First-principles data

Formula  Symmetry  Case  Method  Result
tetragonal intermetallic Au$_{2}$Ga  I4/mmm, No. 139  -  DFT-PBEsol  elastic stiffness coefficient c$_{13}$ 130.0 GPa; elastic stiffness coefficient c$_{33}$ 172.7 GPa; elastic stiffness coefficient c$_{44}$ 16.10 GPa; Poisson's ratio ν$_{H}$ in the Hill approximation 0.466
tetragonal CuZn$_{2}$AlSe$_{4}$ (copper zinc aluminum selenide)  I$\bar{4}$2m, No. 121  -  DFT (LDA)  elastic stiffness coefficient c$_{13}$ 61.49 GPa; elastic stiffness coefficient c$_{33}$ 101.0 GPa; elastic stiffness coefficient c$_{44}$ 43.77 GPa; Poisson's ratio ν$_{H}$ in the Hill approximation 0.313; longitudinal acoustic velocity (polycrystalline average) 4.732 km/s; shear sound speed (polycrystalline) 2.471 km/s
LaScAl2O6  P-3m1  -  DFT-PBE  elastic stiffness coefficient c$_{13}$ 144.2 GPa; elastic stiffness coefficient c$_{33}$ 262.9 GPa; elastic stiffness coefficient c$_{44}$ 115.6 GPa
rhombohedral PbSi$_{5}$N$_{8}$  R$\bar{3}$m, No. 166  -  DFT-PBEsol  elastic stiffness coefficient c$_{13}$ 101.3 GPa; elastic stiffness coefficient c$_{33}$ 524.8 GPa; elastic stiffness coefficient c$_{44}$ 178.1 GPa; Poisson's ratio ν$_{H}$ in the Hill approximation 0.200; longitudinal acoustic velocity (polycrystalline average) 9.309 km/s; shear sound speed (polycrystalline) 5.698 km/s
YScAl2N4  R-3m  -  DFT-PBEsol  elastic stiffness coefficient c$_{13}$ 96.70 GPa; elastic stiffness coefficient c$_{33}$ 465.0 GPa; elastic stiffness coefficient c$_{44}$ 123.6 GPa; Poisson's ratio ν$_{H}$ in the Hill approximation 0.250; longitudinal acoustic velocity (polycrystalline average) 8.936 km/s; shear sound speed (polycrystalline) 5.159 km/s
WP  P-6m2  -  DFT-PBEsol  elastic stiffness coefficient c$_{13}$ 183.2 GPa; elastic stiffness coefficient c$_{33}$ 551.9 GPa; elastic stiffness coefficient c$_{44}$ 184.3 GPa; Poisson's ratio ν$_{H}$ in the Hill approximation 0.257; longitudinal acoustic velocity (polycrystalline average) 6.075 km/s; shear sound speed (polycrystalline) 3.477 km/s
In5AlN6  P31m  -  DFT-r2SCAN  elastic stiffness coefficient c$_{13}$ 94.91 GPa; elastic stiffness coefficient c$_{33}$ 257.0 GPa; elastic stiffness coefficient c$_{44}$ 58.87 GPa; Poisson's ratio ν$_{H}$ in the Hill approximation 0.309; hardness (Vickers, empirical estimate) 9.938 GPa; longitudinal acoustic velocity (polycrystalline average) 6.056 km/s
tetragonal ZrHfN$_{2}$ (zirconium hafnium nitride)  P4/mmm, No. 123  lattice fixed to that of ZrTiN$_{2}$  DFT-PBEsol  elastic stiffness coefficient c$_{13}$ 138.7 GPa; elastic stiffness coefficient c$_{33}$ 899.9 GPa; elastic stiffness coefficient c$_{44}$ 131.5 GPa; Poisson's ratio ν$_{H}$ in the Hill approximation 0.276; longitudinal acoustic velocity (polycrystalline average) 7.549 km/s; shear sound speed (polycrystalline) 4.200 km/s